DFT results

1. Pd2W in Immm, +3% biaxial strain in the (001) plane: GGA-PBEsol density of states within about 0.2 eV of the Fermi energy 0.591 states/eV per atom, average band velocity magnitude at EF 5.042 10⁵ m/s, energy relative to the unstrained structure 40.35 meV per atom, average in-plane normal stress (+ tensile, − compressive) 13.98 GPa
2. CuNiYSi2 in I-4m2: HSE06 hybrid DFT density of states within about 0.2 eV of the Fermi energy 0.290 states/eV per atom